Crystal & Space group & System & Theory & Remark & Result \\
\hline
4H-SiC & P63mc & C on Si's site next to interstitial C, 4H polytype, charge +1, spin 1/2, on the quasi-cubic site of Si, about Cs symmetry, nucleus: C with 1 C at 1.52 Å and 3 Si at 1.88 to 1.98 Å, 1.52 Å from the atom with the most spin, mean of 2 alike & PBEsol on HSE06 geometries & - & isotropic HFCC for ¹³C -9.15 MHz; axial component b of the carbon-13 hyperfine tensor (A∥ = a + 2b) 3.80 MHz; integrated spin magnetization in the atom's Voronoi volume 0.041 electrons \\
bixbyite diindium trioxide & Ia$\bar{3}$, no. 206 & Zn$_{In}$-Mg$_{In}$ associate, charge -1, spin 1/2, on the In site with 6 O at a mean 2.18 Å and the In site with 6 O at a mean 2.19 Å, about C1 symmetry, nucleus: Mg with 6 O at 2.10 to 2.18 Å, part of the defect, 2.18 Å from the atom with the most spin & DD-PBE0 on HSE06 geometries & this charge is never the stable one; the isotropic part lacks core polarization & isotropic part of the ²⁵Mg hyperfine tensor 2.02 MHz; ²⁵Mg axial hyperfine parameter b (A∥ = a + 2b) -0.25 MHz \\
α-Al2O3 & R-3c & Si on Al's site next to interstitial O, charge 0, spin 1/2, about C1 symmetry, nucleus: O with 3 Al at 1.85 to 2.16 Å and 2 O at 1.89 to 2.08 Å, part of the defect and with the most spin & HSE06 & this charge is never the stable one & p-projected spin magnetization within the atom's PAW sphere 0.431 electrons \\
Al$_{7}$BN$_{8}$ & Cm, no. 8 & Au$_{Al}$, ordered-alloy cell, site 4b, N coordination number 4, mean interatomic distance to these N atoms 1.90 Å & HSE06 & - & lowest stable charge state q -2 e \\
β-Si3N4(10-10) with 4.5 NH2 and 4.5 NH per nm² & - & etch step (*N)3SiF + HCl(g) → (*N)2SiClF + *NH (HCl breaking the Si-N back bond), 1.32 nm² cell & HSE06-D3(BJ)//r2SCAN+rVV10 with a CCSD(T) cluster correction & not checked against measurements & E$_{rxn}$ (product minus isolated reactants) 0.58 eV \\
TaCl$_{5}$* dissociation into TaCl$_{4}$* and Cl* on Si-terminated TaSi$_{2}$(10$\bar{1}$2) with 13.8 preadsorbed H atoms per nm² & - & A = 1.53 nm² & harmonic transition-state theory on optB88-vdW//rev-vdW-DF2 & the same calculation in rev-vdW-DF2 missed its lab check on clean surfaces' barriers; the surface itself rearranges; may be too fast, as any rise to the separated fragments isn't counted & 200 °C forward rate constant, log10(k/s⁻¹) 1.9; 300 °C forward rate constant, log10(k/s⁻¹) 3.6; 400 °C forward rate constant, log10(k/s⁻¹) 4.9 \\
zinc-blende GaP & F-43m & Si on Ga's site next to Si on Ga's site, charge +1, C2v symmetry, local vibrational mode: the 5th highest of 6 & r2SCAN & may lie within the host's longitudinal optical band & squared amplitude of the normalized mass-weighted eigenvector on a P atom 2.28 Å from the defect Si, 4th largest of 4 such values 0.06; squared amplitude of the normalised mass-weighted eigenvector on a P atom 2.29 Å from the defect Si, larger of 2 such values 0.03; squared amplitude of the normalised mass-weighted eigenvector on a P atom 2.29 Å from the defect Si, smaller of 2 such values 0.03 \\
In-Ga-O in the amorphous phase (In:Ga at. ratio 1:2) & - & O atom (bonded to 2 In and 1 Ga; 2.66 Å from the defect) at interstitial H (charge -1; as a hydroxyl; nearest metals Ga at 2.4 Å, Ga at 2.4 Å, Ga at 2.5 Å, In at 2.6 Å and Ga at 3.1 Å) & HSE06 on r2SCAN geometries & such values missed their lab check; a learned potential made the glass; metals trap two of the electrons, and in HSE06 such forms are almost never as stable as charge +1; includes a lasting rearrangement of the glass & NQCC C_Q for ¹⁷O 4.91 MHz \\
α-cristobalite SiO2(101) with 4.9 single silanols per nm² & - & band of the symmetric B-O stretch of OH bonded to B (mixed with the Si-O stretch of O bonded to B and Si; motion of the slab's own bonds; one mode per cell) at the reacting site before the step B-O-H* + Hf(NMe2)4 → B-O-Hf(NMe2)3* + HNMe2 (earlier: BCl3 binds at O-H and loses Cl as HCl, then H2O replaces the grafted group's Cl with OH, releasing HCl (twice)), 1.6 nm² cell & r2SCAN+rVV10 & - & mean length of the bonds involved in the stretch 1.371 Å; Cartesian force constant of the bonded pair projected onto the bond axis 28.6 eV/Å² \\
F-terminated β-Ga$_{2}$O$_{3}$(010) (11.6 F/nm²) & - & ligand transfer F* + AlH(CH3)2 → H* + AlF(CH3)2, which hands H to a top Ga atom (originally bonded to 3 F and 2 O), cell area 1.37 nm² & r2SCAN+rVV10 & this method missed its lab check on barriers; a lower path may exist; a more strongly bound state lies off this path; the surface is metastable, as it has a lower form & overall barrier including desorption (largest rise from any state to a later one) 1.80 eV \\
titanium diboride & P6/mmm, no. 191 & C trapped at a vacancy of Ti, C with 3 B in its coordination shell, host B pushed out of the lattice sites & PBEsol on rescaled r2SCAN geometries & not checked against measurements & binding energy of interstitial carbon to the vacancy excluding ZPE (positive for attraction) 3.94 eV; energy released when the vacancy captures an interstitial C atom (positive if exothermic, with r²SCAN zero-point correction) 3.94 eV \\
bare Ru(0001) slab & - & C atom (bonded to 2 H, N and C; one of 2 alike) of intact adsorbed HNEt2, at a coverage of 0.99/nm² & r2SCAN+rVV10 & - & shortest C–H bond 1.09 Å; largest bonded C–H distance 1.10 Å; bond length d(C-N) 1.48 Å; r(C-C) 1.52 Å; height along the surface normal, measured from the adsorbate-free slab's topmost heavy atom 2.9 Å \\
In-Ga-O in the amorphous phase (In:Ga at. ratio 2:1) & - & O atom (bonded to 3 In; 3.90 Å from the defect) at an O vacancy (charge +2; the missing O was bonded to 2 In and 1 Ga; nearest metals Ga at 2.0 Å, In at 2.2 Å, In at 2.6 Å, In at 3.0 Å and Ga at 3.4 Å) & r2SCAN & not checked against measurements; a learned potential made the glass; without the cell's charged background, about 0.2 eV higher per unit of positive charge; with the core hole its sign may differ & initial-state O 1s core-level binding energy shift relative to the O average in the defect-free film -0.32 eV; O 1s binding energy shift without final-state effects, relative to the same atom in the absence of the defect 0.09 eV \\
amorphous Ga-Zn oxide (Ga:Zn = 2:1) & - & O atom (bonded to 3 Ga at 1.86 to 2.04 Å), defect-free, quenched sample 7 & HSE06 on r2SCAN geometries & such values missed their lab check; a learned potential made the glass & NQCC C_Q for ¹⁷O 6.09 MHz \\
elementary step SiCl$_{4}$* → SiCl$_{3}$* + Cl* on the Pt-precovered (10.1 per nm²) Si-terminated PtSi(011) surface, axes b < a < c & - & A = 1.58 nm² & RPBE//rev-vdW-DF2 & - & apparent activation energy relative to the gas-phase reactant 0.72 eV \\
amorphous In-Ga-Zn-O (In:Ga:Zn = 3:1:2) & - & O atom (bonded to 3 In and 1 Zn; 3.94 Å from the defect) at an O vacancy holding two H (charge 0; as two H on metals; the missing O was bonded to 2 In, 1 Ga and 1 Zn; nearest metals In at 2.0 Å, In at 2.2 Å, Ga at 2.3 Å, Zn at 2.8 Å and Ga at 3.3 Å) & HSE06 on r2SCAN geometries & such values missed their lab check; a learned potential made the glass; includes a lasting rearrangement of the glass & NQCC C_Q for ¹⁷O 1.54 MHz \\
gaseous RuH2(CO)2 & - & name: dicarbonyldihydridoruthenium & binary-encounter-Bethe (BEB) theory on Hartree-Fock orbitals with an ωB97M-V threshold & not checked against measurements & electron-impact total ionization cross section (TICS) at 10 eV 0.331 Å²; electron-impact total ionization cross section (TICS) at 12 eV 0.924 Å²; electron-impact total ionization cross section (TICS) at 15 eV 2.28 Å²; electron-impact total ionization cross section (TICS) at 20 eV 4.49 Å² \\
Si(001)-(2×1):H surface, apart from the reacting sites & - & reaction Al(CH3)3(g) → Al(CH3)2* + CH3* (dissociative adsorption) at neighbouring atoms of two dimers in one row (bare Si and bare Si), surface supercell of 2.36 nm² & rev-vdW-DF2//r2SCAN+rVV10 & not checked against measurements & energy change on going from the separated reactants to the product -2.71 eV \\
Ge•(Si₂Ge) dangling bond near the relaxed Si$_{0.25}$Ge$_{0.75}$(001)/SiO$_{2}$ boundary & - & 1.4 Å into the Si0.25Ge0.75 from interface 1, total charge 0, reaction: Ge• + NH3 → Ge-NH2 + H & HSE06 & one path at one site in one model; the bonds that change differ from those named; the released atom ends up bonded, not free; an end point may not be fully relaxed; the path dips below its start; the products have a lower arrangement; not checked against measurements & ΔE$_{rxn}$ 0.63 eV \\
near-interface Ga dangling bond (three N neighbours) with an extra O, Al$_{2}$O$_{3}$ on Al$_{0.25}$Ga$_{0.75}$N(0001) & - & Al$_{2}$O$_{3}$/Al$_{0.25}$Ga$_{0.75}$N interface 1, gallium-polar (0001) orientation of the Al$_{0.25}$Ga$_{0.75}$N, 0.8 Å into the Al$_{0.25}$Ga$_{0.75}$N & r2SCAN & one site in one model; a lower structure may be missing; the passivant also bonds to other atoms; the same calculation in HSE06 missed its lab check & trap energy E$_{T}$ − E$_{V}$ for the +1/0 transition, with respect to the Al$_{0.25}$Ga$_{0.75}$N valence band 0.08 eV; trap energy E$_{T}$ − E$_{V}$ for the 0/-1 transition, with respect to the Al$_{0.25}$Ga$_{0.75}$N valence band 0.53 eV \\
HF$_{2}$⁻ attack on a Ge(OH)-OGeOH cluster representing GeO with Ge–O bond rupture in aqueous medium & - & 3 additional explicit H₂O, etchant at 1 mol L⁻¹, associative reaction path & ωB97M-V/SMD//B3LYP-D4 & this method missed its lab check & activation free energy at 25 °C (largest rise from the reactants or any earlier minimum, on or off the pathway) 55.5 kJ mol⁻¹; log10 of the reaction rate per bond in 1/s from the Eyring equation at 25 °C with 1 M etchant 3.1; log10 k$_{Eyring}$ (second order, per bond, k in L mol⁻¹ s⁻¹, dilute limit, 25 °C) 7.3 \\
molybdenum mononitride & Pnma, no. 62 & Na diffusing interstitially, a > c > b & r2SCAN & not checked against measurements; the perfect host can distort, which makes this less sure & migration energy along [010] 1.53 eV; 3D migration barrier 1.99 eV; highest saddle-point energy along the Na diffusion path relative to bulk Na 9.70 eV; energy of the true interstitial relative to the lowest-energy configuration, in which it occupies a host site 0.35 eV; direct interstitial hopping barrier (no intermediate substitutional configuration) 1.18 eV \\
wurtzite AlN & P63mc & Hf on Al's site next to interstitial N, charge +1, spin 1/2, about C1 symmetry, nucleus: Hf with 6 N at 2.02 to 2.68 Å, part of the defect, 2.05 Å from the atom with the most spin & DD-PBE0 on HSE06 geometries & - & integrated spin magnetization in the atom's Voronoi volume -0.010 electrons \\
MgO & Fm-3m & Mn on Mg's site, charge +1, spin 2, about D4h symmetry, nucleus: Mg with 6 O at 2.07 to 2.12 Å, 2.99 Å from the atom with the most spin, mean of 4 alike & r2SCAN on HSE06 geometries & - & ²⁵Mg quadrupolar coupling constant C$_{Q}$ 1.12 MHz; integrated spin magnetization in the atom's Voronoi volume 0.002 electrons \\